DFT results

We ran DFT (PBEsol) on an individual Co adatom on Cu(100) in the presence of 0.25 ML of coadsorbed N (remark: the same calculation in r2SCAN+rVV10 missed its lab check on metal adatoms; the adatom is metastable, as it's lower once it enters or rearranges the surface; the added element's arrangement is assumed) and found that its adsorption energy relative to the free atom (negative = bound) is -3.963 eV.